First-principles data

With PBEsol, we obtain for Cu-site Mg in T′-phase lanthanum copper oxide (1-in-5 replacement) a DOS within ~0.4 eV of E_F of 0.101 states/eV per atom. Calculations on a (110)-oriented surface of Mn3MoTi2 (space group No. 123) (8.3 Å thick layer) with PBEsol yield an average nearest-neighbor distance of 2.492 Å, a z_max − z_min of the slab's atomic positions of 6.338 Å and a minimum atomic pair distance r_min of 2.418 Å. Calculations on Sb-site Ge in Ca3InNSb2 (space group No. 71) (1-in-10 replacement) with r²SCAN+SOC (remark: doubtful: it includes the strain energy of another functional's geometry) yield an energy of substitution of 1.61 eV. Calculations on Co3CuPt4 (space group No. 123) with MACE-MPA-0 (machine-learned potential) yield a formation energy from the elements of -0.11 eV atom⁻¹. With r2SCAN, we obtain for BeS5Zn4 (space group No. 160) a volume of 18.6 Å3/atom. Calculations on a (110)-oriented surface of Ag6AuZn2 (space group No. 12) (11.4 Å thick layer) with r2SCAN yield an E_vac − E_F of 4.16 eV. With r2SCAN, we obtain for Cl-site S in ClCsO3 (space group No. 160) (1-in-7 replacement) a unit cell dimension a of 6.415 Å, a unit-cell edge length c of 8.189 Å, an average nearest-neighbor distance at the 3-coordinate dopant site of 1.476 Å and a change in average atomic volume of 0.171 %. Calculations on the (110) surface of BaSr2CrF8 (space group P-1) (3.5 Å film) with PBEsol yield a highest spin magnetic moment among all atomic sites of 3.153 μ_B.